Simulation summary

1. hexagonal titanium monosulphide [P-6m2]: DFT (r2SCAN) D_calc 4.45 g/cm³, energy above the convex hull of competing phases -125 meV per atom, Fermi-level density of states 0.15 per eV per atom; vs measured: TiS (P63/mmc): density 4.46 g/cm³